DFT results

According to r2SCAN+rVV10, the (210) surface of In3GaSb4 (P-43m) has an E_surf of 0.7 J/m².
According to r²SCAN, a (100) slab of C15 Laves phase Pd2Ba has an E_surf of 0.9 J/m².
According to r2SCAN+rVV10, a (31-1) slab of monoclinic MoTa6 (C2/m, monoclinic) has an E_surf of 3.0 J/m².
According to r²SCAN, a (210) slab of orthorhombic SnSr2 (Pnma, orthorhombic) has an E_surf of 0.6 J/m².
According to r²SCAN, a (110) slab of cubic SnPt7 (Fm-3m, cubic) has an E_surf of 1.7 J/m².
According to r²SCAN, a (110) slab of B2 RuSc has an E_surf of 2.0 J/m².
At the r²SCAN level, a (201) slab of monoclinic Ni19Ge12 (C2, monoclinic) (no spin) shows an E_surf of 1.6 J/m².
According to r2SCAN+rVV10, a (210) slab of cubic antiperovskite SnBa3O has an E_surf of 0.8 J/m².
According to r²SCAN, the (211) surface of ScGa15Al16As32 (I-42m) has an E_surf of 0.9 J/m².
At the r²SCAN level, the (110) surface of PbGa2O5 (Cmcm) shows an E_surf of 0.9 J/m².
According to r²SCAN, a (221) slab of tetragonal HoPr2Si2 (P4/mbm, tetragonal) has an E_surf of 1.3 J/m².
According to r²SCAN, the (001) surface of KClO4 (Pnma) has an E_surf of 0.1 J/m².